Calculated properties

At the hybrid DFT (HSE06) level, the (10-10) surface plane of Sc3AgAl3Ge2 [P-62m] (d_slab = 17.5 Å) (remark: doubtful: it includes the strain energy of another functional's geometry) shows a surface energy of 1.1 J/m².
At the hybrid DFT (HSE06) level, the (110) surface of Ta5W4Cu [P4/mmm] (4.5 Å film) (remark: doubtful: it includes the strain energy of another functional's geometry) shows a surface energy of 3.0 J/m².
According to DFT (PBEsol), the (101) surface of Ag3Cu7 [P4/mmm] (11.2 Å film) has a surface energy of 1.6 J/m².
At the SOGGA level, the (11-20) surface plane of Hf2AlN [R-3m] (d_slab = 9.5 Å) (remark: doubtful: it includes the strain energy of another functional's geometry) shows a surface energy of 2.2 J/m².
At the HISS level, the (100) surface of ZrAu2 [I4/mmm] (8.9 Å film) (remark: doubtful: it includes the strain energy of another functional's geometry) shows a surface energy of 2.0 J/m².
According to DFT (r2SCAN), the (010) surface of MgSc5Se6 [C2/m] (17.2 Å film) has a surface energy of 0.9 J/m².
According to PET-OMat-S (machine-learned potential), the (110) surface plane of BaCaZnAs2 [Cmc21] (d_slab = 4.2 Å) has a surface energy of 0.6 J/m².
According to MS-B86bl, the (001) surface plane of Ta2Mn [I4/mmm] (d_slab = 14.5 Å) (remark: doubtful: it includes the strain energy of another functional's geometry) has a surface energy of 3.2 J/m².
At the HSEsol level, the (001) surface plane of Ba3CaMg [Cmcm] (d_slab = 12.5 Å) (remark: doubtful: it includes the strain energy of another functional's geometry) shows a surface energy of 0.4 J/m².
According to DFT (LDA), the (110) surface plane of Heusler TaNi2Al (d_slab = 8.4 Å) (remark: doubtful: it includes the strain energy of another functional's geometry) has a surface energy of 2.4 J/m².
According to DFT (PBEsol), the (11-20) surface of BaCa2Zn2Ga2 [R-3m] (4.5 Å film) has a surface energy of 0.7 J/m².
At the PET-OMat-S (machine-learned potential) level, the (110) surface plane of Zr4CN [I41md] (d_slab = 10.8 Å) shows a surface energy of 2.0 J/m².
According to HSE12s, the (010) surface of MgCd2S3 [Cmc21] (10.6 Å film) (remark: doubtful: it includes the strain energy of another functional's geometry) has a surface energy of 0.5 J/m².
According to HSE12s, the (100) surface plane of Nb6PtGa [I4/mmm] (d_slab = 11.9 Å) (remark: doubtful: it includes the strain energy of another functional's geometry) has a surface energy of 2.2 J/m².
At the hybrid DFT (HSE06) level, the (10-11) surface of Mg2Sc2Pt3 [R-3m] (11.6 Å film) (remark: doubtful: it includes the strain energy of another functional's geometry) shows a surface energy of 1.5 J/m².
At the PET-OMat-S (machine-learned potential) level, the (100) surface plane of CeCu2Si2 [I4/mmm] (d_slab = 8.1 Å) shows a surface energy of 1.5 J/m².
According to HSE03, the (001) surface of MgRuO4 [P2/c] (7.6 Å film) (remark: doubtful: it includes the strain energy of another functional's geometry) has a surface energy of 0.6 J/m².
At the hybrid DFT (HSE06) level, the (11-20) surface plane of MgLuAlO4 [R3m] (d_slab = 8.4 Å) shows a surface energy of 1.2 J/m².
At the hybrid DFT (HSE06) level, the (100) surface plane of InGa4Al [C2/m] (d_slab = 6.8 Å) (remark: doubtful: it includes the strain energy of another functional's geometry) shows a surface energy of 0.4 J/m².
According to hybrid DFT (HSE06), the (001) surface plane of high-temperature barium metasilicate (d_slab = 18.7 Å) has a surface energy of 0.4 J/m².
At the r2SCAN+rVV10 level, the (010) surface plane of Bi2InS4Cl [C2/m] (d_slab = 7.8 Å) (remark: doubtful: it includes the strain energy of another functional's geometry) shows a surface energy of 0.5 J/m².
At the HSEsol level, the (110) surface of Hf2MoRu [P4/mmm] (9.1 Å film) (remark: doubtful: it includes the strain energy of another functional's geometry) shows a surface energy of 2.7 J/m².
At the EAM (force field) level, the (100) surface plane of FePd2Cu [I4/mmm] (d_slab = 5.8 Å) shows a surface energy of 1.7 J/m².
According to SOGGA, the (010) surface plane of Sc3GeTe2 [C2/c] (d_slab = 6.0 Å) (remark: doubtful: it includes the strain energy of another functional's geometry) has a surface energy of 1.5 J/m².